As measured, LiYW2O8 (P2/c) has a density of 6.73 g/cm³ (wolframite type, single crystal). With r²SCAN, we obtain for LiYW2O8 in P2/c a volumetric mass density of 6.73 g/cm³, an energy relative to competing phases of -13 meV per atom and a cohesive energy per atom of 6.45 eV per atom. With r²SCAN+rVV10, we obtain for I2 Sr1 in Pnnm, orthorhombic (temperature: 300) a max. principal κ$_{L}$ (300 K, BTE, r2SCAN) of 0.60 W/(m·K), a r2SCAN BTE phonon thermal conductivity κ$_{ph}$ in the direction of poorest heat conduction at 300 K of 0.54 W/(m·K), a r2SCAN Boltzmann-transport lattice thermal conductivity anisotropy (highest/lowest direction) at 300 K of 1.11, a lattice contribution to the thermal conductivity at 300 K (directional average, single isotope per element, r2SCAN + BTE) of 0.57 W/(m·K), a r2SCAN+vdW average phonon linewidth-to-frequency ratio at 300 K of 5.7 % and an off-diagonal share of the phonon thermal conductivity at 300 K (r2SCAN including dispersion interactions) of 16 %. Calculations on stannite-type Cu$_{2}$HgGeS$_{4}$ with r²SCAN with spin-orbit coupling yield a proportion of conduction band edge spin polarization along one axis, r2SCAN meta-GGA of 50 %, a r2SCAN spin splitting at the conduction band minimum of 0.000 meV, a proportion of spin along one axis at the top of the valence band (r2SCAN meta-GGA) of 50 %, a VBM spin splitting (r2SCAN) of 3 meV and a Δ$_{SO}$ (r2SCAN+SOC) of 0.065 eV. Calculations on Sn1 Th1 in Fm-3m, cubic with r²SCAN yield a total magnetic moment per atom of 0.00 μB/atom.